At the r2SCAN on r2SCAN+rVV10 geometries level, a surface Ti atom (bonded to 8 Si, and to Cl of the adsorbate; 0.1 Å above the adsorbate-free surface's top heavy atom; one of 2 alike) beside reacted SiH2Cl2 (split into SiH2 (on Si and Ti) and 2 × Cl (on Ti)) on bare (001) surface of C54-TiSi2 (coverage = 0.64/nm2) (remark: the thin slab distorts; the surface is metastable, as it has a lower form; other products may be lower) shows a Ti Bader charge (ground state) of 1.40 e, a Bader charge on Ti in the core-hole state, including the charge of the hole of 0.99 e and a difference between the highest and lowest initial-state Ti 2p3/2 shifts of like atoms of 0.10 eV.
At the r2SCAN meta-GGA level, a free-standing [0001] NW (diameter 0.64 nm) of Os (P63/mmc, #194) (10 atoms per unit cell) (remark: magnetic here, unlike the bulk, perhaps spuriously; functionals differ widely on its moments) shows a N(EF) of 0.765 states/(eV atom).
At the harmonic transition-state theory on RPBE//rev-vdW-DF2 level, CCHCHCC* → CCHCHC* + C* on Ir(211) (remark: the barrier may be too low, as DFT didn't follow the whole path) shows a log10 of the rate constant of the forward reaction in s⁻¹ at 200 °C of 2.1, a log10 of the rate constant of the forward reaction in s⁻¹ at 300 °C of 4.1, a log10 of the rate constant of the forward reaction in s⁻¹ at 400 °C of 5.5 and a log10 of the reverse rate coefficient in s⁻¹ per surface site at 300 °C, for unit coverages of the reacting species of 3.3.
At the HSE06 hybrid DFT level, Al on Si's site next to F on O's site in α-quartz SiO2 (P3221) (charge -1, spin 1/2, about C1 symmetry, nucleus: O with 1 Si at 1.57 Å and 1 Al at 1.72 Å, 3.76 Å from the atom with the most spin) (remark: this charge is never the stable one) shows a p-projected spin magnetization within the atom's PAW sphere of 0.006 electrons.
According to rev-vdW-DF2//r2SCAN+rVV10, the reaction O-HfCl3* + H2O → O-HfCl2(OH)* + HCl (co-reactant's ligand exchange; following O-H* + HfCl4 → O-HfCl3* + HCl; the grafted Hf is bonded to two O and one OH of the surface; one surface proton has also moved) on hydroxylated (001) surface of monoclinic HfO2, bearing 7.6 bridging OH groups per square nanometre (in-plane supercell area 1.06 nm²) (remark: r2SCAN+rVV10 missed its lab check on barriers; a higher saddle may lie on the way; a lower path may exist; no saddle was found; the barrier may be largely the molecule's release from another site) has an Ea from the adsorbed state of 1.36 eV.
According to rev-vdW-DF2, decomposition of adsorbed CCHCHC(O)CHC to adsorbed CHCHC and adsorbed CCHCO on the Rh(111) surface (remark: not checked against measurements) has a ΔE_rxn (species adsorbed separately) of 0.11 eV.
According to rev-vdW-DF2, MoO2I2 adsorbed on Si-terminated hexagonal MoSi2(10-11) (remark: this method missed its lab check) has an adsorbate binding energy (negative = attractive) of -3.61 eV and an E_form using solid Mo and HI, H2O and H2 gases as references of -4.19 eV.
According to r2SCAN with HSE06 band edges, a Sn-for-Al substitution in α-AlF3 (R-3c, #167) (Δμi = 0 for all elements, relative to the elemental phases) (remark: not checked against measurements) has a formation energy for EF in the middle of the band gap of 6.08 eV and an energetically most favorable charge state, Fermi level halfway between VBM and CBM of 1 e.
At the PBEsol + transition-state theory with r2SCAN vibrations level, Lu1 Si1 (Cmcm, #63) (Lu-rich by 0.2 at.%) (remark: the same calculation in r2SCAN missed its lab check on diffusion in compounds; a lower path may exist) shows an activation energy for net-transport (non-tracer) diffusion of Si along the c axis at 300 °C of 1.26 eV, a log10 of the mass-transport (non-tracer) diffusion coefficient of Si along the c axis in cm²/s at 100 °C of -19.7, a log10 of the mass-transport (non-tracer) diffusion coefficient of Si along the c axis in cm²/s at 300 °C of -13.8 and a log10 of the mass-transport (non-tracer) diffusion coefficient of Si along the c axis in cm²/s at 400 °C of -12.1.
At the DFT-LDA level, titanium-doped ZrO2, antipolar orthorhombic phase (Pbca), dopant concentration 6.25% of cation sites (film constrained in plane to the (001) net of the polar phase, biaxially strained by +1%, own lowest-energy orientation, alloy modeled by one Zr30Ti2O64 SQS) (remark: not checked against measurements) shows a calculated band gap Eg (counting any defect levels) of 3.04 eV.
According to r2SCAN + T-matrix and Boltzmann transport, substitutional Au in diamond cubic Si (Fd-3m, #227) (defect charge +1, carrier-phonon scattering not included) (remark: this method missed its lab check on dopants that give free carriers; rough, as its electronic state depends on the k-points; rough, as an atom is too loosely held to be harmonic; sensitive to a small gap between the defect's levels) has a phononic thermal conductivity at 300 K with 1 × 10¹⁷ defects per cubic centimeter of 149 W/m·K, a lattice thermal conductivity at 300 K for a defect concentration of 1 × 10¹⁸ cm⁻³ of 124 W/m·K, a κL at 300 K with 1 × 10¹⁹ defects/cm³ of 79.4 W/m·K, a lattice thermal conductivity (LTC) with 1 × 10^20 defects/cm^3 at T = 300 K of 27.2 W/m·K and a lattice thermal conductivity at 300 K for a defect concentration of 1 × 10²¹ cm⁻³ of 4.94 W/m·K.
At the DD-PBE0 on HSE06 geometries level, the complex formed by a vacant Ga site and a Ge-for-Ga substitution in wurtzite GaN (P63mc, #186) (charge +1, spin 3/2, about C1 symmetry, nucleus: Ga with 4 N at 1.92 to 1.97 Å, 4.77 Å from the atom with the most spin) (remark: the ground state is unsure; the isotropic part lacks core polarization) shows a ⁶⁹Ga isotropic hyperfine coupling of -32.9 MHz and an axial hyperfine coupling constant b of ⁶⁹Ga (with A∥ = a + 2b) of 0.25 MHz.